Ta-substituted 2H-WSe2 (P63/mmc, 2% of W replaced, N_Ta = 3.2×10²⁰ cm⁻³) (neutral dopants periodically arranged in the layered bulk, cell fixed to the undoped r2SCAN+rVV10 one, spin-orbit interaction omitted) was studied in r2SCAN on r2SCAN+rVV10 geometries (remark: not checked against measurements), where its shift of the valence band edge on doping (aligned at the host's cores) equals 0.042 eV, its spectral weight kept by the valence band edge equals 97 %, its share of the valence band edge on Ta equals 2.5 %, its shift of the conduction band edge on doping (aligned at the host's cores) equals 0.018 eV, its spectral weight kept by the conduction band edge equals 99 % and its share of the conduction band edge on Ta equals 0.4 %.

Within RPBE//rev-vdW-DF2, MoOBr3* dissociation to MoBr3* + O* at the (111) surface of molybdenum (remark: only an estimate, as no saddle converged; further bonds break past the saddle) is found to have an activation barrier from the adsorbed reactant of 0.20 eV.

the Ga–As pair (neutral atoms, isolated) (lowest state found, referenced to the free atoms) was studied in scalar-relativistic ωB97M-V (remark: not checked against measurements), where its interaction energy (2 Å apart) equals -0.903 eV and its interaction energy (2.2 Å apart) equals -1.618 eV.

Within rev-vdW-DF2, VBr2 in C2/m, No. 12 (remark: not checked against measurements; open d shells are described poorly without a U) is found to have a formation energy (from solid V and Br₂ gas) of -1.06 eV per atom.

An O atom (bonded to 3 In; 3.42 Å from the defect) at an O vacancy holding one H (charge +1; as H on metal; the missing O was bonded to 4 In; nearest metals In at 2.2 Å, In at 2.2 Å, In at 2.5 Å, In at 3.1 Å and Zn at 3.4 Å) in In-Ga-Zn oxide (amorphous, 10:1:1 metal atomic ratio) was studied in LAK on r2SCAN geometries (remark: such values missed their lab check; a learned potential made the glass), where its quadrupole coupling C_Q of ¹⁷O equals 5.80 MHz.

a substitutional nitrogen impurity (N_O) in amorphous In-Ga-Zn-O of composition In:Ga:Zn = 1:1:4 (in place of an O atom that was bonded to two Ga (1.84, 1.88 Å) and two Zn (2.02, 2.25 Å)) was studied in HSE06 (relaxed in HSE06) (remark: a learned potential made the glass; not checked against measurements, and a related check on crystals missed; the RPA puts such levels lower in energy; one site in one model; includes a lasting rearrangement of the glass), where its transition level below conduction band (+1/-1) equals 0.73 eV.

Within dielectric-dependent range-separated hybrid r2SCAN, an adatom of Ni on free-standing monolayer 2H-WSe2 (remark: a further charge may be stable) is found to have a highest stable charge of 1 e and a lowest stable charge of 0.00 e.

HBr adsorbed on bare TiN(111), ending in Ti (coverage 1.08 per nm², reacted: split into Br (on Ti) and H (on Ti), 1 Br-H bond opened) was studied in rev-vdW-DF2 (remark: the same calculation in r2SCAN+rVV10 missed its lab check; other products may be lower), where its reactive adsorption energy from the gas (negative if exothermic) equals -4.52 eV.

monoclinic (P21/c) HfO2 with La on 6.25% and Gd on 6.25% of cation sites and compensating vacancies on 3.12% of O sites (relaxed lattice parameters and positions (zero stress), one Hf28La2Gd2O62 SQS, no configurational averaging) was studied in r2SCAN+rVV10, where its effective coordination number of La equals 6.3, its mean bond length of La equals 2.397 Å, its effective coordination number of Hf equals 6.5, its mean bond length of Hf equals 2.122 Å, its effective coordination number of Gd equals 6.4 and its mean bond length of Gd equals 2.297 Å.

Within ωB97M-V//ωB97X-D3(BJ), gaseous MoO2F2 (name: difluorodioxomolybdenum) is found to have a change in the cation's energy on relaxing from the neutral's geometry of -0.34 eV and a change in the anion's energy on relaxing from the neutral's geometry of -0.94 eV.

gaseous TiH2⁻ (quartet, anion of: titanium dihydride) was studied in B2GP-PLYP-D3(BJ)//ωB97X-D3(BJ) (remark: the doublet is spin-contaminated, so the true gap may differ much; a ground state's spin is unsure), where its electronic energy of the doublet relative to the quartet equals 0.07 eV.

a (110) superlattice of rutile TiO2 and SnO2 (3 and 1 cation planes in turn, stress-free, space group P1, the ideal rutile cell's axes a ≤ b) was studied in PBEsol on r2SCAN+rVV10 geometries (remark: this method missed its lab check; the rutile cell can't hold a distortion that may lower it), where its optical permittivity along a equals 6.06, its optical permittivity along b equals 6.01 and its optical permittivity along c equals 7.42.

Within PBEsol, CsCl-type AgCd (r2SCAN lattice parameters and atomic positions) (remark: the lattice has imaginary phonons at 295 K in one or more functionals) is found to have a ballistic conductance per area (across the (001) plane) of 0.833 ×10¹⁵ S/m², a ballistic conductance per area (across the (110) plane) of 0.807 ×10¹⁵ S/m² and a ballistic conductance per area (across the (111) plane) of 0.855 ×10¹⁵ S/m².

Within ωB97M-V//ωB97X-D3(BJ), the gas-phase reaction e + N(OH) → OH⁺ + N + 2e (remark: not checked against measurements) is found to have a thermochemical threshold energy at 0 K of 16.12 eV.

Within r2SCAN+rVV10//rev-vdW-DF2, NH2 adsorbed on Ni/Si-terminated NiSi(111) (simulation cell of 1.16 nm² in the surface plane) (remark: not checked against measurements) is found to have a mean formation energy per adsorbate (0.9 per nm², against NH3(g) and H2(g)) of -1.20 eV, a mean formation energy per adsorbate (3.5 per nm², against NH3(g) and H2(g)) of -1.17 eV, a mean formation energy per adsorbate (5.2 per nm², against NH3(g) and H2(g)) of -1.11 eV, a mean formation energy per adsorbate (6.9 per nm², against NH3(g) and H2(g)) of -0.88 eV, a mean formation energy per adsorbate (8.6 per nm², against NH3(g) and H2(g)) of -0.73 eV and a mean formation energy per adsorbate (10.4 per nm², against NH3(g) and H2(g)) of -0.65 eV.

SiH2SiH2* → 2 SiH2* on Si-terminated NbSi2(10-12) was studied in harmonic transition-state theory on RPBE//rev-vdW-DF2, where its log10 of the backward rate constant in s⁻¹ (300 °C, per site at unit coverages) equals 8.1.

Si–N bond cleavage in the silicon nitride cluster model Si(NHSiH3)2F-NHSiH3 by HF with H3PO4 in aqueous solution (associative route in 1 M pre-associated etchant with 3 extra explicit solvent waters) was studied in r2SCAN-D4/SMD//B3LYP-D4 (remark: this method missed its lab check; ωB97M-V's Si-N barriers are far below those from measured etch rates), where its Gibbs energy barrier at 25 °C (largest rise from the reactants or any minimum reached first, even off the path) equals 72.2 kJ/mol and its log10 of the Eyring rate per bond in s⁻¹ (25 °C, 1 mol/L of preassociated etchant) equals 0.1.

Within r2SCAN, the vacancy-mediated Al self-diffusion jump in Al5W in P6322, No. 182 (Al(6g) → equivalent site, jump length 2.79 Å, fractional displacement (0.33, 0.66, 0)) (remark: not checked against measurements) is found to have an energy barrier of 0.63 eV.

fluorine interstitial defect in a-In-Ga-O, In/Ga = 1/5 (fluoride site at q = -1, bond lengths F–Ga 1.96 Å and F–In 2.23 Å, EF at the CBM, referenced to ½F2) was studied in HSE06 (remark: a learned potential made the glass; not checked against measurements; one site in one model), where its formation energy (charge -1) equals -3.24 eV.

Within r2SCAN, a Zn atom (bonded to 3 O and 1 H; to 4 O without the defect; 2.05 Å from the defect) at an O vacancy holding two H (charge +2; as one H on metal and a hydroxyl; the missing O was bonded to 2 In and 2 Zn; nearest metals In at 2.0 Å, Zn at 2.2 Å, In at 2.4 Å, Zn at 2.7 Å and Zn at 3.1 Å) in In-Ga-Zn oxide (amorphous, 3:1:1 metal atomic ratio) (remark: such values missed their lab check; a learned potential made the glass) is found to have a quadrupole coupling C_Q of ⁶⁷Zn of 36.2 MHz and a field-gradient asymmetry η of 0.72.

the gas-phase reaction TiCp2Me2 + HF → TiCp2MeF + CH4 was studied in ωB97M-V//PBE0-D3(BJ) (remark: not checked against measurements), where its reaction enthalpy at 298 K equals -192.7 kJ/mol, its Gibbs energy of reaction at 298 K and 1 bar equals -194 kJ/mol, its Gibbs energy of reaction at 500 K and 1 bar equals -194 kJ/mol and its Gibbs energy of reaction at 700 K and 1 bar equals -193 kJ/mol.

An O atom (bonded to 3 Ga; 2.42 Å from the defect) (the higher in coupling of 2 such) at an O vacancy holding one H (charge -1; as H on metal; the missing O was bonded to 3 Ga; nearest metals Ga at 1.3 Å, Ga at 1.8 Å, Ga at 2.5 Å, Ga at 3.0 Å and Ga at 3.1 Å) in amorphous Ga2O3 was studied in HSE06 on r2SCAN geometries (remark: such values missed their lab check; a learned potential made the glass; metals trap two of the electrons, and in HSE06 such forms are almost never as stable as charge +1), where its quadrupole coupling C_Q of ¹⁷O equals 5.86 MHz.

the gas-phase dissociative electron attachment e⁻ + MoCpH(CO)3 → MoH(CO)3 + Cp⁻ was studied in r2SCAN-D4//ωB97X-D3(BJ) (remark: not checked against measurements), where its thermochemical threshold energy at 0 K equals 3.07 eV.

Within PBEsol ΔSCF on r2SCAN+rVV10 geometries, an O atom (in C2H4O; bonded to C, and to Si of the surface) of reacted MeCHO (turned into C3H7O (with CH3 from the slab, on Si)) on amorphous SiO2 surface with Si-CH3 species at an areal density of 4.1 nm⁻² (coverage = 0.69/nm2) (remark: not checked against measurements; one small patch, and a learned potential made the glass; other products may be lower) is found to have a core-level O 1s binding-energy shift (relative to O bonded to C in gaseous MeCHO) of -1.69 eV.